Formula & Case & Method & Remark & Result \\
\hline
α-cristobalite SiO2(101) with 4.9 single silanols per nm² & reaction Hf-O-H* + SiH(NMe2)3 → Hf-O-SiH(NMe2)2* + HNMe2 (next cycle's ligand exchange; following O-H* + HfCl4 → O-HfCl3* + HCl and then O-HfCl3* + H2O → O-HfCl2(OH)* + HCl and then O-HfCl2(OH)* + H2O → O-HfCl(OH)2* + HCl and then O-HfCl(OH)2* + H2O → O-Hf(OH)3* + HCl; the grafted Hf is bonded to one O and one OH of the surface), 1.63 nm² cell & rev-vdW-DF2//r2SCAN+rVV10 & r2SCAN+rVV10 missed its lab check on barriers & activation barrier relative to the adsorbed state 0.61 eV; relative energy of the transition state (zero = separated reactants) -0.42 eV; reverse barrier from the adsorbed products 1.12 eV; overall activation energy, largest rise from any state to a later one, with desorption included 0.61 eV \\
H-Si(110) surface with each top Si atom singly terminated & etch step (*Si)(*SiH)2SiH + NH3(g) → (*SiH)2SiH(NH2) + *SiH (NH3 breaking the Si-Si back bond), cell area 1.25 nm² & rev-vdW-DF2//r2SCAN+rVV10 & r2SCAN+rVV10 missed its lab check on barriers & activation barrier relative to the adsorbed reactants 1.06 eV; transition state energy ETS referenced to the free reactants 0.91 eV; reverse activation energy 0.69 eV; overall activation energy (maximum energy increase from any state to any subsequent state) 1.06 eV \\